Calculated properties

(O2)RhF6 (P-1)
functional: r²SCAN+rVV10
average Bader charge of Rh: 2.41 e
average Bader charge of O: 0.16 e
average Bader charge of F: -0.46 e